## tetragonal SrCd2Ge2 (I4/mmm, #139), point defect Al_Ge, 1/10 substitution
DFT-PBEsol results
substitutional energy: 0.07 eV